Calculated properties

We ran DFT-r2SCAN on the Cu-P complex formed by replacing two Mo atoms with one Cu and one P in cubic Mo (molybdenum) (space group Im$\bar{3}$m, #229) (108-site supercell, 2.64 Å apart, on lattice sites 2.73 Å apart, sharing 3 host neighbours) and found that its shortest phosphorus-molybdenum distance is 2.69 Å and its distance of the phosphorus atom from its nominal lattice position is 0.01 Å.